First-principles data

crystal, space group, method, remark, E_form [eV atom⁻¹], measured
calcium iridium gallium nitride Ca2IrGaN, "P4/mmm, No. 123", PET-OMat-S (machine-learned potential), -, -0.59, -
C1 La1 S1 Sc1, "R3m, No. 160", MS-PBEl, -, -1.19, -
NbO2, Pa-3, r2SCAN meta-GGA, -, -2.55, NbO2 (I41/a): formation enthalpy -795 kJ/mol (298 K)
Ge1 In2 S1, "R-3m, No. 166", HSE06 hybrid DFT, -, -0.11, -
strontium palladium fluoride SrPdF6, "R-3, No. 148", DFT (PBEsol), -, -2.33, -
sodium hafnium oxide Na2Hf2O5, "C2/m, No. 12", DFT (PBEsol), -, -2.77, -
intermetallic Sr2CuZn, "Amm2, No. 38", DFT (PBEsol), -, -0.10, -
rubidium potassium oxide RbKO, "P42/mmc, No. 131", MS-B86bl, -, -0.83, -
Sc2FePd, P4/mmm, rMS-RPBEl, -, -0.52, -
O8 Pb1 Si1 Sn2, "Cmmm, No. 65", DFT-LDA, doubtful: it includes the strain energy of another functional's geometry, -2.00, -
Al1 Cu1 S1 Se1, "I212121, No. 24", DFT (PBEsol), -, -0.71, -
intermetallic TiIrCu, "Cmcm, No. 63", r2SCAN meta-GGA, -, -0.54, -
Ca4 Ge1 Se5, "I4, No. 79", DFT (PBEsol), -, -1.67, -
calcium hafnium nitride CaHfN2, "I41/amd, No. 141", RPA@r2SCAN, -, -1.58, -
SrCaS4, P2/c, r2SCAN meta-GGA, -, -1.58, -
Ti3Cu, P4/mmm, r2SCAN meta-GGA, -, -0.06, -
V-phase Sc2AlSi2, -, MACE-MPA-0 (machine-learned potential), -, -0.70, -
Al2 S2 Se1, "Imm2, No. 44", rSCAN, doubtful: it includes the strain energy of another functional's geometry, -1.18, -
ZrTiC, Pmmn, HSE06 hybrid DFT, doubtful: it includes the strain energy of another functional's geometry, -0.73, -
intermetallic MoRu, "Pm-3m, No. 221", HSE06 hybrid DFT, doubtful: it includes the strain energy of another functional's geometry, 0.32, -
Cd1 Pb1 Se1 Sn2 Te3, "Pmmm, No. 47", HSE06 hybrid DFT, -, -0.37, -
Hf2Ge, I4/mcm, r2SCAN+SOC, -, -0.72, -
intermetallic CaNiSn, "P4/nmm, No. 129", PET-OMat-S (machine-learned potential), -, -0.47, -
hafnium zirconium niobium nitride HfZr2NbN4, "Pmm2, No. 25", r2SCAN meta-GGA, -, -1.71, -